Computed values

| Compound | Symmetry | Case | Functional | Remark | Result |
|---|---|---|---|---|---|
| VTe$_{2}$ | P-3m1, #164 | - | r2SCAN+rVV10 | doubtful | N(E) within ~0.2 eV of E$_{F}$ 0.580 states/eV per atom; near-E$_{F}$ spin polarization 72.62 % |
| NbTaCSi | R3m, #160 | at 2.5 GPa | LDA | - | N(E) within ~0.2 eV of E$_{F}$ 0.662 states/eV per atom; avg. Fermi velocity v$_{F}$ 4.924 10⁵ m/s |
| Re$_{3}$Ir | I4/mmm, #139 | biaxially strained by -2% in the (001) plane | PBE | - | N(E) within ~0.2 eV of E$_{F}$ 0.726 states/eV per atom; avg. Fermi velocity v$_{F}$ 5.773 10⁵ m/s; ΔE vs. the undeformed cell 25.84 meV/atom; average in-plane stress (σ$_{xx}$ + σ$_{yy}$)/2 (tensile > 0) -14.40 GPa |
| B2 ErZn | Pm-3m, #221 | -1% strain applied along the [110] axis | PBE | - | N(E) within ~0.2 eV of E$_{F}$ 7.950 states/eV per atom; avg. Fermi velocity v$_{F}$ 0.467 10⁵ m/s; near-E$_{F}$ spin polarization -92.29 %; highest spin magnetic moment among all atomic sites 2.405 μ_B |